r2SCAN with HSE06 band edges run on Sr2DyNbO6 (P2_1/c, no. 14), point defect V_Nb finished: unpaired electron count at charge +3 = 2, unpaired electron count at charge +2 = 1, unpaired electron count at charge +1 = 2, unpaired electron count at charge 0 = 1
r2SCAN with HSE06 band edges run on Ag2Mo2O7 (P-1), interstitial O finished: unpaired electron count at charge +2 = 2
r2SCAN with HSE06 band edges run on Sr3Ga4O9 (P-1, no. 2), point defect Mg_Ga, Wyckoff position 2i (0.39, 0.17, 0.8) finished: unpaired electron count at charge +1 = 0.00
r2SCAN with HSE06 band edges run on bismuth germanate (I-43d, no. 220), point defect V_Ge finished: unpaired electron count at charge +4 = 2
r2SCAN with HSE06 band edges run on argutite (germanium dioxide), point defect V_Ge finished: unpaired electron count at charge +1 = 1, unpaired electron count at charge 0 = 0.00, unpaired electron count at charge -2 = 2, unpaired electron count at charge -3 = 1, unpaired electron count at charge -4 = 0.00
r2SCAN with HSE06 band edges run on Zn4V2O9 (P21), interstitial O finished: unpaired electron count at charge +2 = 2
r2SCAN+rVV10 with HSE06 band edges run on Ba2TiS4 (P2_1/m, no. 11), point defect Nb_Ti (remark: further charges may be stable) finished: unpaired electron count at charge -1 = 2
r2SCAN+rVV10 with HSE06 band edges run on 1T-HfS2 (P-3m1), Ta on Hf's site finished: unpaired electron count at charge -1 = 2